Simulation summary

AsC4PSe2Sn8 (space group Imm2, no. 44); HSE12 (remark: doubtful: it includes the strain energy of another functional's geometry); energy of mixing ΔE_mix (reference states: Sn4C2AsSe and Sn4C2PSe, both in space group P-6m2): 0.652 meV/atom